Calculated properties

Se$_3$Te$_3$TiZr$_2$ (#156) | rev-vdW-DF2 | enthalpy of formation: -1.07 eV atom⁻¹
GaGe$_5$Mn$_6$Zr (#187) | SevenNet-0 (machine-learned potential) | enthalpy of formation: -0.33 eV atom⁻¹
AuMoNb$_6$ (#38) | PET-MAD-S 1.6 (machine-learned potential) | enthalpy of formation: -0.04 eV atom⁻¹
MgTaCo6 (P4/mmm) | SevenNet-0 (machine-learned potential) | enthalpy of formation: -0.07 eV atom⁻¹
LiCoC4O4 (No. 119) | HSE06 | enthalpy of formation: -0.67 eV atom⁻¹
CdHg3Zn4Se8 (P3m1) | AM05 (remark: doubtful: it includes the strain energy of another functional's geometry) | enthalpy of formation: -0.46 eV atom⁻¹
C$_4$Si$_2$TaW (#156) | r²SCAN | enthalpy of formation: 0.03 eV atom⁻¹
ZrMo2Se2Te4 (P3m1) | PET-OMAD-S (machine-learned potential) (remark: doubtful: it includes the strain energy of another functional's geometry) | enthalpy of formation: -0.57 eV atom⁻¹
CoNiZnZr (#22) | PET-OMat-S (machine-learned potential) (remark: doubtful: it relaxed to a cell whose proportions differ from the given one's by over 8%) | enthalpy of formation: -0.33 eV atom⁻¹
S$_2$Se$_4$TiW$_2$ (#156) | rev-vdW-DF2 | enthalpy of formation: -0.80 eV atom⁻¹
CoGe$_2$Zr$_2$ (#12) | PBEsol | enthalpy of formation: -0.83 eV atom⁻¹
CdRb$_4$Sn$_2$Zn (#12) | r²SCAN | enthalpy of formation: -0.26 eV atom⁻¹
AgCo$_2$Hf$_2$ (#127) | PET-OMat-S (machine-learned potential) | enthalpy of formation: -0.28 eV atom⁻¹
In2Al2AsSb3 (Fmm2) | PET-OMat-S (machine-learned potential) | enthalpy of formation: -0.16 eV atom⁻¹
IrMn$_8$ (#139) | optB88-vdW (remark: not the ground state; doubtful: it includes the strain energy of another functional's geometry) | enthalpy of formation: -0.01 eV atom⁻¹
Hg$_2$NiPd (#123) | PET-OMat-S (machine-learned potential) | enthalpy of formation: 0.06 eV atom⁻¹